Simulation summary

[HSE06 ΔSCF on r2SCAN geometries] diamond-cubic Ge (Fd-3m), interstitial F next to interstitial O, at the measured lattice, charge -1, atom: F with 4 Ge at 2.13 to 2.72 Å and 1 O at 2.63 Å, part of the defect (remark: such values missed their lab check, which had only other elements; one k-point can split like atoms by about 0.3 eV): F 1s core-level shift with respect to the fluorine interstitial in the -1 charge state = 0.35 eV
[RPBE//rev-vdW-DF2] atomic H adsorbed on Mo(110) precovered with 8.0 Cl per nm², 1.12 nm² cell (remark: the same calculation in rev-vdW-DF2 missed its lab check on clean surfaces): ΔEf (vs. H2(g)) = -0.30 eV, E_ads − E_ads(clean surface), positive if weaker = 0.28 eV
[ωB97M-V/SMD//B3LYP-D4] acidic hydrolysis of SiH3-F with H3O⁺ in aqueous solution (Si–F bond scission), with 3 extra explicit water molecules and 1 M etchant, via an associative route (remark: this method missed its lab check; no saddle was found, so a constrained structure stands in for it; probably too high, as the hydronium must stay beside the bond): electronic energy change from the separated reactants to the first transition state (forming the Si-O bond) = 0.0 kJ/mol
[r2SCAN+rVV10] clean C54-TiSi2(001), reaction [C6H6N]* + MoO2Cl2 → Cl* + [C6H6N]MoO2Cl* at a full inhibitor layer of aniline (bound by aniline → C6H6N* + H*; 4.5 per nm²), 1.57 nm² of surface per supercell (remark: not checked against measurements; the slab has a lower form): ΔE_rxn (separated reactants → adsorbed products) = -1.78 eV, ΔE_rxn (separated reactants → separated products) = 1.43 eV